{"compound": "clean (0001) surface of ruthenium", "system": "reaction AlMe2(OiPr) → AlMe(OiPr)* + Me* (AlMe2(OiPr) = isopropoxodimethylaluminium) at a full inhibitor layer of (dimethylamino)trimethylsilane (bound by SiMe3(NMe2) → SiC5H14N* + ½ H2; 1.9 per nm²), A = 1.57 nm² per cell", "method": "rev-vdW-DF2//r2SCAN+rVV10", "remark": "not checked against measurements; the inhibitors move aside, over an unknown barrier; the top may be a constrained point on the way into the layer", "TS energy relative to separated reactants [eV]": 0.31}
{"compound": "gaseous Hf(OSiF(OSiH3)2)(CH3O)2Cp", "method": "ωB97X-D3(BJ)", "μ [D]": 3.89}
{"compound": "hexagonal Co", "space_group": "No. 194", "system": "free-standing [2-1-10] NW (diameter 0.87 nm), 14 atoms per unit cell, T = 300 K, transport along the wire axis", "method": "DFT-PBEsol", "remark": "not checked against measurements", "ballistic Landauer conductance [G₀]": 10.8, "conductance per unit cross-section in the ballistic limit [×10¹⁵ S/m²]": 1.42, "specific ballistic conductance (G/A) divided by its bulk value": 1.28, "conductivity normalised by its bulk value at the same constant τ": 1.28, "relative contribution of the majority spin channel to the total ballistic conductance [%]": 42}
{"compound": "the gas-phase dissociation GaCl2Br → GaCl2 + Br", "method": "ωB97M-V//ωB97X-D3(BJ)", "remark": "not checked against measurements", "BDE at 0 K [eV]": 3.46}
{"compound": "orthorhombic IrB", "space_group": "No. 63", "method": "optB88-vdW//rev-vdW-DF2", "remark": "not checked against measurements", "heat of formation at 298 K from harmonic phonons [eV/atom]": -0.211}
{"compound": "bare α-Al2O3(0001)", "system": "Hf atom (bonded to 4 Cl, and to 3 O of the surface) of intact adsorbed HfCl4, coverage 0.73 per nm²", "method": "HSE06 ΔSCF on r2SCAN+rVV10 geometries", "remark": "not checked against measurements; at best metastable, as a reacted form is lower; less sure for a transition metal in a compound", "ΔEB(Hf 4f7/2) relative to Hf bound to 4 Cl in HfCl4(g) [eV]": -1.42}
{"compound": "a 2-atom Re cluster on Si(111), with one H on each top Si atom", "system": "lowest form found, including any reaction with the surface", "method": "HSE06+D3(BJ)//r2SCAN+rVV10", "remark": "the same calculation in r2SCAN+rVV10 missed its lab check; it reacts with the surface, and a lower structure may well be missing", "average energy per atom needed to remove all atoms of the cluster from the surface to vacuum as free atoms [eV]": 4.22}
{"compound": "Ru(Me-amd)(CO) adsorbed on Ru/Si-terminated CsCl-type RuSi(110)", "system": "Me-amd: N,N'-dimethylacetamidinate", "method": "r2SCAN+rVV10//rev-vdW-DF2", "remark": "the same calculation in rev-vdW-DF2 missed its lab check", "formation energy with Ru(s), CH4(g), NH3(g), H2O(g) and H2(g) as reference species [eV]": 5.63}